Calculated properties

DFT (r2SCAN) predicts that ZnIn6Pb4 (I4/mmm) has a magnetization M of 0.0 Bohr magnetons per atom.